[r2SCAN+rVV10] CaPtSr₂ (Cmcm, no. 63): enthalpy of formation = -0.53 eV per atom
[r2SCAN+U+rVV10] K2Cu2Cl5 (Ima2): volume magnetization μ0M = 0.035 T, DOS spin polarization at EF = -80 %
[HSE06] CsBrO4 (I41/amd): theoretical Eg (direct) = 5.61 eV, bandgap calculated with spin–orbit coupling (SOC) = 5.62 eV
[r2SCAN+SOC] Ba₃N₇P₃ (P2/c, no. 13): energy separation of the spin-split valence bands = 0.00 meV, valence-band linear Rashba/Dresselhaus spin-splitting coefficient = 0.00 eV Å, spin-orbit-induced spin splitting in the conduction band = 0.00 meV, conduction-band spin-splitting coefficient α = 0.00 eV Å